Simulation summary

- Co-Ni-Al compound CoNi3Al4 [Pmmm, No. 47], Au_Co, substituted fraction x = 1/4: SOGGA mean density of states in a window of roughly ±0.4 eV centred on E_F 0.490 states/eV per atom, spin polarisation of the electronic states near the Fermi level -2.85 %, net spin magnetic moment per cell 0.950 μ_B, largest on-site spin moment 0.343 μ_B
- CuP2O4H4 [P21/c], Si substituting for P, 12.5% Si: AK13 net spin magnetic moment per cell 3.001 μ_B, largest on-site spin moment 0.729 μ_B